r²SCAN predicts that the potassium zinc arsenide K<sub>4</sub>ZnAs<sub>2</sub> (R-3m, #166) has a r2SCAN electronic dielectric constant of 4.50.

r²SCAN predicts that kalsilite (AlKSiO<sub>4</sub>) (P6<sub>3</sub>, #173) has a r2SCAN electronic dielectric constant of 2.34.

r²SCAN gives NaBeP (P-6m2) a r2SCAN electronic dielectric constant of 6.28.

r²SCAN predicts that Al<sub>2</sub>Si<sub>3</sub>O<sub>8</sub>F<sub>2</sub> (Cm, #8) has a r2SCAN electronic dielectric constant of 2.21.

r²SCAN predicts that the cesium rubidium chloride Cs<sub>2</sub>RbCl<sub>3</sub> (Cmmm, #65) has a r2SCAN electronic dielectric constant of 2.71.

r²SCAN gives the rubidium indium sulfide RbInS<sub>2</sub> (I4/mcm, #140) a r2SCAN electronic dielectric constant of 4.47.

r²SCAN predicts that LiClO<sub>4</sub>·H<sub>2</sub>O (P1, #1) has a r2SCAN electronic dielectric constant of 2.04.

r²SCAN gives Au<sub>2</sub>ICl (I4<sub>1</sub>md, #109) a r2SCAN electronic dielectric constant of 5.16.